When the reaction Si-O + HF → Si-F + H-O of one molecule with one Si-O bond in CH2-bridged OSG (SiCOH) with CH2 at 25% of the bridging sites (modeled as Si32C16O48H32) (at one 1.62 Å bond picked for a low product, with the attacked Si bonded to 4 O, and the leaving O to 2 Si at an angle of 162° to the bond, in the product) is calculated with r2SCAN+rVV10 (remark: the glass is a bond-switching model), the Si–O distance for the scissile bond (attacked to departing atom) is 2.94 Å, the distance between the attacked Si and the F of the molecule is 1.59 Å, the distance d(F–H) between the molecule's F and the H being transferred is 3.28 Å and the interatomic distance between the departing O and the migrating H is 0.97 Å.
When the reaction [C5H13O2Si]* + Ru(chd)(CO)3 → [C5H13O2Si]Ru(chd)(CO)2* + CO (Ru(chd)(CO)3 = tricarbonyl(1,3-cyclohexadiene)ruthenium) at a full inhibitor layer of trimethoxy(propyl)silane (bound by Si(nPr)(OMe)3 + H* → SiC5H13O2* + CH4O; 2.8 per nm²) on OH-terminated amorphous SiO2 (4.1 OH nm⁻²) (1.45 nm² supercell, gas pressure 10 Pa) is calculated with transition-state theory on optB88-vdW//r2SCAN+rVV10 (remark: not checked against measurements; an unconfirmed saddle; one patch of a glass that a learned potential made; the slab has a lower form; with estimated vibrations), the Arrhenius activation energy Ea with the adsorbed state as initial state, T = 250 °C is 1.92 eV, the log10(k/s⁻¹) from the adsorbed state at 250 °C is -4.5, the log10(k_−1/s⁻¹) for the reverse step at 250 °C is 8.1 and the log10 of the reaction probability per surface collision at 250 °C is -16.2.
We ran r2SCAN+rVV10 on wurtzite Al0.67Sc0.33N with Ca on 8.33% of the cation sites and Si on 8.33% of the cation sites (stress-free, one quasi-random Al24Sc16Si4Ca4N48 cell) (remark: this method missed its lab check) and found that its εxx^∞ (x ⊥ c) is 5.09 and its ε∞,∥ is 5.29.
When Al on Hf's site in a stack of amorphous HfO2 between Ru(0001) electrodes (2.6 Å from the electrode's outer plane at interface 1, at a site bonded to 5 O + 3 Ru, 10.5×10¹³ per cm²) is calculated with PBEsol (remark: one site in one model; includes another atom's leaving its site; includes a wider rearrangement of the stack; not checked against measurements), the formation energy with EF pinned to the electrode's Fermi level, against fcc Al and hcp Hf is 1.45 eV.
We ran harmonic transition-state theory on RPBE//rev-vdW-DF2 on the reaction Ta(CH3)3Cl2* + H* → Ta(CH3)3Cl* + HCl* on Al-terminated Al3Ta(110) (remark: an adsorbed state has a lower form, perhaps behind a barrier; only an estimate, as no saddle converged) and found that its log10 k_fwd (s⁻¹ per site, unit coverages) at 200 °C is 0.5, its log10 k_fwd (s⁻¹ per site, unit coverages) at 300 °C is 2.4 and its log10 k_fwd (s⁻¹ per site, unit coverages) at 400 °C is 3.8.
When [CeF4(H2O)2]⁻(aq) (distorted octahedral, S = 1/2) is calculated with ωB97M-V/SMD//B3LYP-D4 with no outer waters, the Ce IAO atomic charge is 1.42 e, the mean IAO partial charge on the F ligands is -0.64 e, the ⟨q_IAO⟩ of the H₂O ligands is 0.07 e, the net atomic charge of the most positive H from IAO population analysis is 0.418 e and the spin density condensed to the cerium atom is 1.01.
We ran rev-vdW-DF2 on RuO4 adsorbed on the Ru(0001) surface precovered with 5.9 × 10^14 CO/cm² (periodic surface cell of 1.02 square nanometres) (remark: this method missed its lab check on clean surfaces; a pose with a barely broken bond is lower; an adsorbed state may be short-lived; it may split as it lands) and found that its adsorption energy (negative values indicate binding) is -2.74 eV.
We ran RPBE on rescaled r2SCAN geometries on Cl(i) diffusion in cubic AlOs (Pm-3m, #221) (remark: not checked against measurements; the small cell strains the saddle, raising its energy; the barrier differs much at the rougher settings that chose the path) and found that its migration barrier for 3D diffusion without ZPE correction is 0.78 eV and its migration energy Em for three-dimensional diffusion including r2SCAN ZPE is 0.77 eV.
We ran LAK on interstitial O in a stack of monoclinic HfO2(010) between TiN(001) electrodes (2.3 Å inside the electrode from interface 1, 9.4×10¹³ per cm²) (remark: one site in one model; the defect moves or rebonds away from this site; not checked against measurements) and found that its E^f at EF of the metal electrode, vs. O2 molecules is 0.26 eV.
When the gas-phase dissociation SeCl2 → SeCl + Cl is calculated with ωB97M-V//ωB97X-D3(BJ) (remark: not checked against measurements), the D_0 is 2.46 eV.
When the band of the N-C stretch of CH3 bonded to N (mixed with the skeletal bend at Hf bonded to Ge and three N; N-C stretch of CH2 bonded to C and N; the higher in wavenumber of 2 such; one mode per cell) at the reacting site after the step Ge-H* + Hf(NEtMe)4 → Ge-Hf(NEtMe)3* + HNEtMe on 2×1-reconstructed (100) face of germanium with one hydrogen atom chemisorbed on every dimer atom (slab model with a cell area of 1.3 nm²) is calculated with rev-vdW-DF2 (remark: the product may have lower forms), the harmonic normal-mode frequency is 1118 cm^-1.
We ran HSE06 on r2SCAN geometries on an O atom (bonded to 1 In and 2 Ga; 3.58 Å from the defect) at interstitial H (charge +1; as a hydroxyl; nearest metals In at 2.6 Å, Zn at 2.6 Å, Ga at 2.7 Å, In at 2.8 Å and Zn at 2.8 Å) in low-density amorphous InGaZnO4 (5.24 g/cm³) (remark: such values missed their lab check; a learned potential made the glass) and found that its ¹⁷O quadrupolar coupling constant C_Q is 4.60 MHz.
When the gas-phase dissociative electron attachment e⁻ + SiH(NEt2)2 → SiH(NEt2) + NEt2⁻ is calculated with PBE0-D3(BJ)//ωB97X-D3(BJ) (remark: not checked against measurements), the thermodynamic threshold energy at 0 K is 1.64 eV.
We ran r2SCAN on an O atom (bonded to 1 In, 1 Ga and 2 Zn; 3.41 Å from the defect) at an O vacancy (charge +2; the missing O was bonded to 1 In, 1 Ga and 1 Zn; nearest metals In at 2.8 Å, Zn at 2.9 Å, Ga at 3.1 Å, In at 3.3 Å and Ga at 3.5 Å) in amorphous In-Ga-Zn oxide (In:Ga:Zn = 2:3:1) (remark: not checked against measurements; a learned potential made the glass; includes a lasting rearrangement of the glass; without the cell's charged background, about 0.2 eV higher per unit of positive charge; with the core hole its sign may differ) and found that its initial-state ΔBE(O 1s) vs. the O mean in the defect-free film is 0.41 eV and its O 1s binding energy shift in the initial-state approximation, relative to the same atom without the defect is 0.26 eV.
We ran ωB97M-V/SMD//B3LYP-D4 with 12 explicit outer waters on aqueous [Sn(HO2)2(OH)2(H2O)2] (octahedral, singlet, ligand bound by 2 O, protonated at O ×2; ligand, in any protonation state: peroxide) and found that its net IAO charge on the outer-sphere waters is 0.02 e.
We ran PBE0-D3(BJ)//ωB97X-D3(BJ) on the gas-phase dissociative electron attachment e⁻ + SiCl(NMe2)3 → SiCl(NMe2)2⁻ + NMe2 (remark: not checked against measurements) and found that its thermodynamic threshold energy at 0 K is 2.49 eV.
When gaseous SnF2(OH)2 (name: difluorodihydroxotin) is calculated with B2GP-PLYP-D3(BJ)//ωB97X-D3(BJ) (remark: not checked against measurements), the vertical IP is 12.79 eV, the adiabatic ionisation potential (AIP) is 11.70 eV, the vertical electron affinity EA_v is 0.79 eV, the adiabatic electron affinity (AEA) is 1.72 eV and the vertical detachment energy of the anion is 3.44 eV.
We ran DD-PBE0 on r2SCAN geometries on an Mo atom inserted into amorphous Ta2O5 (charge: 0, configurational average over supercells) (remark: not checked against measurements; a learned potential made the glass; charge or spin leaves the guest in some cells; a saddle is unconfirmed; an electronic state is unsure) and found that its activation barrier for moving 10 Å from the ground-state site is 2.11 eV.
When the gas-phase dissociative ionization e⁻ + BMe2(OEt) → BMe2 + OEt⁺ (rearranged) + 2 e⁻ is calculated with CCSD(T)//ωB97X-D3(BJ) (remark: not checked against measurements), the thermodynamic threshold energy at 0 K is 12.21 eV.
When an isolated neutral Cu–Ga atom pair (lowest state found, referenced to the free atoms) is calculated with scalar-relativistic MP2 (remark: not checked against measurements), the interaction energy at a separation of 1.6 Å is 3.530 eV, the interaction energy at a separation of 1.8 Å is -0.254 eV and the interaction energy at a separation of 2 Å is -1.707 eV.
When an O atom (of a hydroxyl; neighbours Zn at 2.02 Å (which has 4 O), In at 2.10 Å (4 O), Zn at 2.34 Å (5 O); H at 1.009 Å; 1.01 Å from the defect) at interstitial H (charge -1; as a hydroxyl; nearest metals In at 2.5 Å, Zn at 2.7 Å, Zn at 2.7 Å, Zn at 2.7 Å and Zn at 2.7 Å) in amorphous mixed oxide of indium, gallium and zinc in the atomic proportions 1:1:4 is calculated with LAK on r2SCAN geometries (remark: such values missed their lab check; a learned potential made the glass; metals trap two of the electrons, and in HSE06 such forms are almost never as stable as charge +1; includes a lasting rearrangement of the glass; the sign means little, as η is near 1), the ¹⁷O quadrupolar coupling constant C_Q is -4.68 MHz and the quadrupole asymmetry parameter η is 0.94.
We ran LC-ωPBE-D3(BJ)/SMD//B3LYP-D4 on the reaction of the HF2⁻ anion with GeH(OH)2–SiH3 (model compound for SiGe) that cleaves the Ge–Si linkage in water (direct reaction in 1 M etchant without forming an adduct, 3 extra explicit solvent waters) (remark: this method missed its lab check) and found that its G_rel of the reactant complex (RC) at 25 °C, with the infinitely separated reactants set to zero is 22.7 kJ mol⁻¹, its Gibbs energy of the first transition state relative to the separated reactants (Ge-F forms, Ge-Si breaks and 2 H transfers, 25 °C) is 162.6 kJ/mol, its Gibbs free energy change from the separated reactants to the bond-cleaved intermediate bearing a new group on the central atom at 25 °C is 148.8 kJ mol⁻¹, its ΔG‡ of TS2 (3 H transfers) measured from the separated reactants at 25 °C is 146.6 kJ mol⁻¹ and its relative Gibbs energy of the post-reaction complex (25 °C, separated reactants as zero) is -16.1 kJ mol⁻¹.
When an O atom (neighbours Ga at 1.88 Å (which has 4 O), Ga at 1.94 Å (5 O), In at 2.12 Å (5 O); 2.93 Å from the defect) at an O vacancy (charge 0; the missing O was bonded to 3 In and 1 Ga; nearest metals Ga at 1.6 Å, In at 1.9 Å, In at 2.4 Å, In at 2.5 Å and In at 3.7 Å) in In-Ga-O in the amorphous phase (In:Ga at. ratio 3:1) is calculated with r2SCAN with half a core hole (remark: such values missed their lab check; a learned potential made the glass), the change in oxygen K-edge X-ray absorption onset energy from that of the same atom without the defect is -0.61 eV and the O K-edge XAS centroid shift vs. the same atom in the defect-free structure is -0.15 eV.
When Lu2Ni12As7 (P-6) (r2SCAN structure) is calculated with LAK + Boltzmann transport with a constant mean free path (remark: the same calculation in r2SCAN missed its lab check; so anisotropic that a polycrystal's value can lie far from the mean), the Hall carrier density at 295 K from the absolute value of the average Hall coefficient is 0.668 ×10²² cm⁻³ and the Hall mobility per nanometre of carrier mean free path (T = 295 K) is 3.42 cm²/(V s).
When substitutional silicon at the Hf site in the 180° polarization domain wall lying on (110) in Pca2_1 Hf0.5Zr0.5O2 (with the tetragonal pattern reversed and the polar layers in register, cations ordered in planes that alternate along c, charge 0, defect at (0, 0, 0) of the non-polar parent's cell, one defect per 74 Å² of wall) is calculated with LDA on r2SCAN+rVV10 geometries (remark: not checked against measurements), the absolute value of the defect energy difference between the two domains is 0.001 eV.
When neutral hydrolysis of the Zr–N bond of ZrF3-NHZr(OH)3 (a model cluster for the oxidized zirconium nitride surface) in water (hydrolysis in pure water, 3 additional explicit water molecules) is calculated with B3LYP-D4/C-PCM (remark: this method missed its lab check; the metal has fewer neighbors than in many solids, so may react far more easily than its film; the metal may hold too few waters; ωB97M-V's barriers on metals are below measured ones; forms with a further bridge, which can be much lower, were left out), the Gibbs energy change at 25 °C on going from the structure at the foot of the ωB97M-V barrier to the one at its top is 63.2 kJ mol⁻¹.
When a C atom (bonded to 2 H, N and C; one of 2 alike) of intact adsorbed HNEt2 on amorphous Al2O3 with a surface OH density of 7.2 nm⁻² (at a coverage of 0.90/nm²) is calculated with PBEsol ΔSCF on r2SCAN+rVV10 geometries (remark: one small patch, and a learned potential made the glass; the surface is metastable, as it has a lower form), the C 1s XPS peak position on a binding-energy scale zeroed at the adsorbate-free surface's vacuum level and calibrated with one measured line is 291.47 eV.
We ran r2SCAN with HSE06 band edges on an interstitial cobalt atom (Co(i)) in tetragonal lead titanate (remark: a lower state may be missing; a further charge may be stable) and found that its max. stable charge state q is 3 e and its lowest stable charge state is 0.00 e.
When a free-standing (111) film of 8 cation layers cut from polar orthorhombic (Pca21) ZrO2 (polar axis c, bare) is calculated with r2SCAN+rVV10 (remark: not checked against measurements), the mean bond distance from O to its 2 nearest-neighbor cations at the surface the polarization points toward is 2.01 Å, the average Bader charge on O atoms bonded to 2 cations at the positively polarized surface is -1.27 e, the mean bond distance from O to its 3 nearest-neighbor cations at the surface the polarization points toward is 2.18 Å, the average Bader charge on O atoms bonded to 3 cations at the positively polarized surface is -1.34 e, the mean bond distance from O to its 4 nearest-neighbor cations at the surface the polarization points toward is 2.23 Å and the average Bader charge on O atoms bonded to 4 cations at the positively polarized surface is -1.37 e.
When chain-C6 adsorbed on Al/Co-terminated CoAl(110) (chain-C6: a chain of bare carbon atoms) is calculated with rev-vdW-DF2, the net charge of the adsorbed species by Bader analysis is -1.86 e, the adsorption-induced work function change at a coverage of one adsorbate per 0.91 nm² is 0.21 eV and the ω_max of the adsorbate (harmonic) is 1844 cm^-1.
We ran r2SCAN on Sc-doped wurtzite AlN with Sc on 25% of cation sites ((0001) film, biaxial strain ε = 0%, one Al36Sc12N48 quasirandom cell, no domain walls) (remark: not checked against measurements) and found that its stiffness matrix element C11 is 332 GPa, its stiffness matrix element C12 is 146 GPa, its stiffness matrix element C13 is 127 GPa, its stiffness matrix element C33 is 251 GPa and its stiffness matrix element C44 is 107 GPa.
We ran LAK on r2SCAN geometries on an O atom (bonded to 2 In and 1 Zn; 2.94 Å from the defect) at interstitial H (charge +1; as a hydroxyl; nearest metals In at 2.4 Å, In at 2.7 Å, In at 2.8 Å, In at 2.9 Å and In at 3.3 Å) in In-Zn-O in the amorphous phase (In:Zn at. ratio 2:1) (remark: such values missed their lab check; a learned potential made the glass) and found that its ¹⁷O quadrupolar coupling constant C_Q is 4.29 MHz.